First-principles data

At the r2SCAN+rVV10 with HSE06 band edges + a hydrogenic model with r2SCAN's band mass level, substitutional Cd on the Bi site (Cd_Bi) in rhombohedral dibismuth tritelluride (remark: spin-orbit coupling matters here, and is left out; this method missed its lab check) shows an ε(0/1−) − Ev of 0.00 eV and an Ec − ε(0/1−) of 0.84 eV.
At the r2SCAN level, the 11 non-hydroxyl O atoms (those within 4 Å of the defect) at interstitial H (charge -1; as a hydroxyl; nearest metals In at 2.6 Å, In at 2.6 Å, In at 2.7 Å, In at 2.8 Å and In at 3.1 Å) in amorphous phase of In-Ga-Zn-O with 10:1:1 cation stoichiometry (remark: not checked against measurements; a learned potential made the glass; it may ionize in a larger cell; metals trap two of the electrons, and in HSE06 such forms are almost never as stable as charge +1; without the cell's charged background, about 0.2 eV higher per unit of positive charge) shows an average O 1s XPS binding-energy shift (initial-state approximation, referenced to the same atoms without the defect) of 0.09 eV.